DFT results

We ran r²SCAN on LaAuSe2 (C2/m, no. 12) ((001) biaxial strain, ε = -1%) and found that its energy relative to the unstrained cell is 1.005 meV/atom and its mean in-plane stress, positive in tension is -0.534 GPa.